Simulation summary

## clean β-Si₃N₄(0001) surface, surface Si atom (bonded to 3 N, and to N of the adsorbate; 0.3 Å below the adsorbate-free surface's top heavy atom; one of 2 alike) beside intact adsorbed SiH(NMe2)3, coverage 0.67 per nm²
r2SCAN on r2SCAN+rVV10 geometries results
remark: the surface is metastable, as it has a lower form; at best metastable, as a reacted form is lower
Bader charge on Si in the ground state: 3.02 e
Bader atomic charge q(Si) in the core-hole final state, hole charge counted: 2.85 e

## α-quartz SiO2 (space group P3221), Sn on Si's site next to interstitial Na, charge +1
DFT (r2SCAN) results
average Bader charge of 2 Si atoms 4.0 Å from the defect center: 3.25 e